crystal & space group & case & functional & result \\
\hline
Mn2C & I4/mcm & on the lattice of Mn2B & r2SCAN & DOS within ~0.2 eV of E$_{F}$ 0.823 states/eV per atom; spin polarization near the Fermi level 42.27 %; largest on-site spin moment 2.078 μ_B \\
ordered In$_{0.25}$Ga$_{0.75}$Ni & R$\bar{3}$m, no. 166 & - & r2SCAN & lattice parameter a 4.114 angstrom; c-axis lattice parameter 21.05 angstrom; theoretical density 9.024 g/cc; mean distance to the closest neighbouring atom 2.466 angstrom; shortest Ga–neighbor distance in the first coordination shell 2.380 angstrom; distance from Ga to its farthest first-shell neighbor 2.537 angstrom \\